Tc3Mo electrode on a-Al2O3; r²SCAN (remark: a learned potential made the glass; this method failed a lab check: effective work function on HfO₂); effective work function: 4.162 eV
Fm-3m MgO(100) on P-6m2 WC(10-10); r²SCAN+rVV10 (remark: an idealized interface; this method failed its lab check); inverse interface capacitance with relaxed ions: -2.6 m²/F; added equivalent oxide thickness with relaxed ions: -0.9 Å
bilayer FePS3; r²SCAN+rVV10; normal stiffness: 57.3 GPa/nm; shear stiffness: 13.2 GPa/nm; gap between the layers' outermost nuclei: 3.268 Å
PbHfxTi1−xO3 (x = 0.5)/AgSbO3 interface, coherently strained to (001)-oriented SrTiO3; a dielectric-dependent hybrid+SOC (remark: this method failed a lab check: barrier for electrons); electron barrier from the first layer into the second: -2.535 eV
Cu(001) on ZrO2(111) (baddeleyite structure); r²SCAN+rVV10 with HSE06 band edges; electron barrier: 1.27 eV [experiment: Cu on ZrO2: Schottky barrier for electrons 3.25 eV (ALD film on (100) Si, internal photoemission)]
rhombohedral PtTe (0001)/rhombohedral AlF3 (0001) interface; r²SCAN+rVV10 (remark: this method failed a lab check: work of separation); work of separation: 0.17 J/m²
PbHfxTi1−xO3 (x = 0.75)/LaScxY1−xO3 (x = 0.75) interface, coherently strained to (001)-oriented PbHf0.75Ti0.25O3; a dielectric-dependent hybrid+SOC; hole barrier from the first layer into the second: 0.806 eV; calculated first layer's gap: 3.374 eV; calculated second layer's gap: 6.301 eV
zircon-type HfSiO4 (101) on top of cubic GaP (110); r²SCAN+rVV10 with HSE06 band edges; valence offset (film less substrate): -2.13 eV; conduction offset (film less substrate): 2.95 eV
SrZr0.25Ti0.75O3/LaAl0.25Ga0.75O3 on SrZr0.25Ti0.75O3(001); a dielectric-dependent hybrid+SOC; hole barrier from the first layer into the second: -0.037 eV; calculated first layer's gap: 3.673 eV; calculated second layer's gap: 5.806 eV
LaAlxSc1−xO3 (x = 0.75)/AgTaxNb1−xO3 (x = 0.5) interface, coherently strained to (001)-oriented LaAl0.75Sc0.25O3; a dielectric-dependent hybrid+SOC (remark: this method failed a lab check: barrier for electrons); electron barrier from the first layer into the second: -2.520 eV
cubic HfRu (110)/γ-Bi2MoO6 (100) interface; r²SCAN+rVV10; shortest distance across: 2.01 Å; interface dipole: -0.32 eV
cubic ThN (100)/hexagonal CdSe (11-20) interface; r²SCAN+rVV10 (remark: this method failed a lab check: work of separation); work of separation: 1.36 J/m²
YSi/AlN (10-10) Schottky junction; r²SCAN; interface energy: 1.36 J/m²
Au(001) on IrSi(011) (MnP structure); r²SCAN+rVV10; work of separation: 2.50 J/m²; work of adhesion (at most twice the metal's surface energy): 2.50 J/m²; contact angle: 37 degrees; spacing: 1.86 Å
monolayer MoSeTe stacked on monolayer WSTe; r²SCAN+rVV10; binding energy: 17.77 meV/Å²; spacing: 3.991 Å; interface dipole: 0.029 eV
LaB6 on c-BN(001); r²SCAN; interface energy: 4.09 J/m²
antifluorite Ir2P (100)/1:2 ordered perovskite Ba3MgNb2O9 (01-11) interface; r²SCAN+rVV10 (remark: this method failed a lab check: work of separation); work of separation: 3.35 J/m²
a-HfZnO3 on GaN; r²SCAN (remark: a learned potential made the glass); insulator density: 7.639 g/cm³; insulator's optical permittivity: 3.989
Lu/InAlP2 (110) Schottky junction; r²SCAN; interface energy: -2.06 J/m²
D0a TaNi3 (010)/cubic CdS (110) interface; r²SCAN+rVV10 with HSE06 band edges (remark: this method failed a lab check: a barrier's change between two metals on one substrate); electron barrier: 0.00 eV; hole barrier: 2.11 eV
a-AlPO4 on GaN; r²SCAN (remark: a learned potential made the glass); insulator density: 2.137 g/cm³; insulator's optical permittivity: 2.068
cubic Cu3Au (110)/tetragonal InGaSb2 (100) [zincblende (110)] interface; r²SCAN+rVV10 (remark: this method failed a lab check: work of separation); work of separation: 1.80 J/m²
C in place of Si at the interface of TiN(001) on Si(001), 1.35×10¹⁴ per cm²; HSE06 (remark: a coarse k-mesh; an idealized interface; the same calculation in r2SCAN failed its lab check); shift of the electron barrier (doped less clean): -0.18 eV
cubic VH2 (111)/rhombohedral LaAlO3 (0001) interface; r²SCAN+rVV10 with HSE06 band edges (remark: this method failed a lab check: a barrier's change between two metals on one substrate); electron barrier: 0.39 eV; hole barrier: 4.86 eV